Computed values

rev-vdW-DF2 gives the band of the Si-O stretch of OH bonded to Hf and Si (mixed with the torsion of OH bonded to Si; 2 modes per cell) at the reacting site before the step Hf-O-H* + ZrCl4 → Hf-O-ZrCl3* + HCl (earlier: HfCl4 binds at O-H and loses Cl as HCl, then H2O replaces the grafted group's Cl with OH, releasing HCl (three times)) on alpha-cristobalite SiO$_2$ (101) surface carrying 4.9 × 10¹⁴ single silanols/cm² (1.6 nm² supercell) (remark: such values missed their lab check in r2SCAN+rVV10) an intensity-weighted average harmonic wavenumber of 821 1/cm.
rev-vdW-DF2 predicts that the band of the wag of GeH2 bonded to Ge and Si (mixed with the twist of GeH2 bonded to Ge and Si; bend of SiH bonded to three Si; one mode per cell) at the reacting site after the step Ge2H6(g) → Ge2H5* + H* (at the two atoms of one dimer (bare Si and bare Si)) on otherwise hydrogen-saturated 2×1 silicon (001) surface (2.4 nm² supercell) (remark: the product may have lower forms) has a harmonic vibrational wavenumber ν̃ of 588 1/cm.
HSE06-D3(BJ) predicts that the band of the C-H stretch of CH3 bonded to N (the 6th highest in wavenumber of 6 such; one mode per cell) at the reacting site after the step Hf(NMe2)4 → Hf(NMe2)3* + NMe2* on clean AlN(10$\bar{1}$0) (0.9 nm² supercell) (remark: the product may have lower forms) has a harmonic vibrational wavenumber ν̃ of 2639 1/cm.
DFT (r2SCAN) predicts that a substitutional P impurity at the Ge site adjacent to an O interstitial (P$_{Ge}$–O$_{i}$) in zinc blende GeSi (an ordered alloy, charge +1, Cs symmetry, local vibrational mode: the 5th highest of 7) has an ω$_{harm}$ of 430 1/cm and a harmonic wavenumber for ²⁸Si → ³⁰Si substitution at a site 1.60 Å from the O atom of the defect of 426 1/cm.
r²SCAN+rVV10 predicts that the band of the bend of SiH bonded to three Mo (the higher in wavenumber of 2 such; one mode per cell) at the reacting site before the step SiH3* → SiH2* + H* (earlier: SiH4 dissociates at its bond to H) on Mo(110) (clean) (1.1 nm² supercell) (remark: such values missed their lab check in r2SCAN+rVV10) has a harmonic vibrational wavenumber ν̃ of 644 1/cm and a harmonic wavenumber with deuterium substituted for hydrogen of 474 1/cm.
rev-vdW-DF2 predicts that the band of the Zr-O stretch of OH bonded to two Zr (mixed with the bend of OH bonded to two Zr; one mode per cell) at the reacting site after the step O-H* + MoO2Cl2 → O-MoO2Cl* + HCl on hydroxylated monoclinic ZrO2(001), with 7.5 bridging OH per nm² (1.1 nm² cell) (remark: such values missed their lab check in r2SCAN+rVV10; the product may have lower forms; less sure, as it couples to atoms that were held) has a harmonic vibrational wavenumber ν̃ of 496 1/cm.
DFT (PBEsol) gives the band of the O-H stretch of hydrogen-bonded OH bonded to two Hf (one mode per cell) at the reacting site before the step O-H* + InMe3 → O-InMe2* + CH4 on hydroxylated monoclinic HfO$_2$($\bar{1}$11) with terminal and bridging OH densities of 2.3 and 2.3 nm⁻² respectively (1.3 nm² supercell) (remark: such values missed their lab check in r2SCAN+rVV10) a harmonic vibrational wavenumber ν̃ of 2687 1/cm.
DFT (PBEsol) predicts that the band of the O-C stretch of CH3 bonded to O (2 modes per cell) at the reacting site after the step N-H* + SiPh(OMe)3 → N-SiPh(OMe)2* + MeOH on (0001) surface of β-Si$_3$N$_4$ bearing 6.0 NH$_2$ and 6.0 NH per square nanometer (1.5 nm² supercell) (remark: such values missed their lab check in r2SCAN+rVV10; the product may have lower forms) has an intensity-weighted average harmonic wavenumber of 1088 1/cm.
DFT (PBEsol) gives the band of the Ti-Cl stretch of Cl bonded to Ti (mixed with the Ti-O stretch of OH bonded to Ga and Ti; the higher in wavenumber of 2 such; one mode per cell) at the reacting site after the step O-H* + TiCl4 → O-TiCl3* + HCl on amorphous InGaZnO4 with 6.9 OH per nm² (1.2 nm² cell) (remark: such values missed their lab check in r2SCAN+rVV10; one small patch, and a learned potential made the glass; the product may have lower forms) a harmonic vibrational wavenumber ν̃ of 411 1/cm.
rev-vdW-DF2 predicts that the band of the bend of OH bonded to two Al (the highest in wavenumber of 3 such; one mode per cell) at the reacting site after the step O-H* + SiPh(OMe)3 → O-SiPh(OMe)2* + MeOH on hydroxylated α-Al2O3(0001), with 15.3 bridging OH per nm² (1.4 nm² cell) (remark: such values missed their lab check in r2SCAN+rVV10; the product may have lower forms) has a harmonic vibrational wavenumber ν̃ of 987 1/cm.
rev-vdW-DF2 gives the band of the rock of CH3 bonded to N (the 3rd highest in wavenumber of 3 such; 2 modes per cell) at the reacting site after the step SiMe3(NMe2) → SiMe3* + NMe2* on bare MgO(100) (1.4 nm² cell) (remark: such values missed their lab check in r2SCAN+rVV10; the product may have lower forms) an intensity-weighted average harmonic wavenumber of 1054 1/cm.
RPBE at r²SCAN's lattice gives a substitutional Be impurity at the Ga site adjacent to a substitutional Sn impurity at the Ga site (Be$_{Ga}$–Sn$_{Ga}$) in zinc blende gallium arsenide [F$\bar{4}$3m] (charge 0, Cs symmetry, local vibrational mode: the highest of 3) a harmonic frequency calculated in the 64-atom host supercell with one k-point of 519 1/cm.
RPBE at r²SCAN's lattice predicts that a Si-on-C antisite adjacent to a Si-on-C antisite (Si$_{C}$–Si$_{C}$) in 4H-silicon carbide (4H polytype, charge +1, Cs symmetry, local vibrational mode: the 2nd highest of 3, in a phonon gap) (remark: its lab check passed, but had no case like this) has an ω$_{harm}$ of 651 1/cm.
DFT (PBEsol) predicts that the band of the antisymmetric Ru-O stretch of O bonded to four Ru (the higher in wavenumber of 2 such; one mode per cell) at the reacting site after the step RuCp2 → Ru(C5H5)* + C5H5* on Ru(0001) with 0.25 ML of O in hcp hollows, (2×2) (1.0 nm² supercell) (remark: such values missed their lab check in r2SCAN+rVV10; the product may have lower forms) has a harmonic vibrational wavenumber ν̃ of 521 1/cm.